Calculated properties

Within PBE, alpha-quartz SiO2 (P3121) (+1.5% biaxial strain in the (0001) plane) (remark: doubtful) is found to have a directionally averaged hole effective mass (harmonic mean) of 3.576 m_0.